{"formula": "wurtzite GaN", "sg": "P63mc", "case": "vacancy on N's site, charge +1, no free-carrier scattering, 1e20 defects/cm³, averaged over directions", "xc": "PBEsol (partly with r2SCAN force constants) + T-matrix and Boltzmann transport", "remark": "the same calculation in r2SCAN missed its lab check on dopants that give free carriers; the defect's scattering is probably a little low; a lower structure may have been missed; this charge state may not be the stable one", "lattice thermal conductivity κ_L at 200 K [W/m·K]": 129, "lattice thermal conductivity κ_L at 400 K [W/m·K]": 71.3, "lattice thermal conductivity κ_L at 600 K [W/m·K]": 51.9}
{"formula": "the reaction Mo(HCl)(NH2)* → Mo(NH2)* + HCl* on Mo/N-terminated β-Mo2N(001)", "xc": "RPBE//rev-vdW-DF2", "remark": "only an estimate, as no saddle converged; further bonds break past the saddle; the top lies below the separated reactants or products", "energy barrier for the surface reaction from the adsorbed initial state [eV]": 0.18}
{"formula": "the gas-phase oxidative addition RhH(CO)3 + SiH2Cl2 → RhH(SiH2Cl)Cl(CO)3", "xc": "transition-state theory with Eckart tunneling on PW6B95-D3(BJ)//ωB97X-D3(BJ)", "remark": "the same calculation in ωB97M-V missed its lab check on rates; may be far slower at low pressure", "log10 of the bimolecular rate constant in cm³/(molecule·s) at 100 °C (high-pressure limit)": -24.3, "log10 of the bimolecular rate constant in cm³/(molecule·s) at 200 °C (high-pressure limit)": -22.4, "log10 of the bimolecular rate constant in cm³/(molecule·s) at 300 °C (high-pressure limit)": -21.1, "log10 of the bimolecular rate constant in cm³/(molecule·s) at 400 °C (high-pressure limit)": -20.2}
{"formula": "gaseous Ir(C2H4)2", "case": "name: bis(ethylene)iridium", "xc": "ωB97M-V//ωB97X-D3(BJ)", "proportion of Ir 5d character in the extra electron's orbital in the optimised anion structure [%]": 82, "proportion of Ir 6s character in the extra electron's orbital in the optimised anion structure [%]": 12, "r.m.s. radius of the attached electron's orbital in the geometry-optimised anion [angstrom]": 1.3}
{"formula": "amorphous In-Ga-Zn-O (In:Ga:Zn = 3:1:1)", "case": "In atom (bonded to 5 O; to 6 O without the defect; 2.63 Å from the defect) at an O vacancy (charge 0; the missing O was bonded to 3 In and 1 Ga; nearest metals In at 1.7 Å, Ga at 1.7 Å, In at 2.6 Å, In at 2.8 Å and In at 3.5 Å)", "xc": "DFT-r2SCAN", "remark": "not checked against measurements; a learned potential made the glass; with the core hole its sign may differ", "ΔE_B(In 1s, initial state) with respect to the pristine-film In average [eV]": 0.13, "ΔE_B(In 1s, initial state) with respect to the same site in the defect-free cell [eV]": 0.25}
{"formula": "ethylenediamine-promoted Si–O bond hydrolysis of the SiO2 cluster model SiF3-OSi(OH)3 in water", "case": "3 further explicit waters, etchant at 1 mol/L, associative path", "xc": "ωB97M-V/C-PCM//B3LYP-D4", "remark": "this method missed its lab check; the change with temperature is unreliable", "base-10 logarithm of the per-bond Eyring rate in s⁻¹ at 80 °C and an etchant concentration of 1 mol L⁻¹": 6.7}
{"formula": "InGaZnO4", "sg": "P2/m", "case": "zinc–nitrogen complex (Zn_{Ga}–N_{O}), Ga and Zn ordered in rows, charge +1, spin 1/2, on the O site with 2 Ga and 2 Zn at a mean 1.99 Å, about Cs symmetry, nucleus: O with 1 Ga at 1.88 Å and 3 Zn at 1.96 to 2.20 Å, 3.25 Å from the atom with the most spin, mean of 2 alike", "xc": "DFT-HSE06", "remark": "this charge is never the stable one", "isotropic hyperfine interaction with the oxygen-17 nucleus [MHz]": -3.61, "A_dip(¹⁷O) (A∥ = A_iso + 2A_dip) [MHz]": -1.62, "¹⁷O C_Q [MHz]": 2.84, "electric field gradient asymmetry parameter": 0.83, "net spin within the atom's Voronoi cell [electrons]": 0.008, "spin-up minus spin-down p occupation in the atom's PAW sphere [electrons]": 0.007}
{"formula": "gaseous As(NMe2)3", "case": "name: tris(dimethylamino)arsine", "xc": "ωB97X-D3(BJ)", "zero-point energy [eV]": 6.778}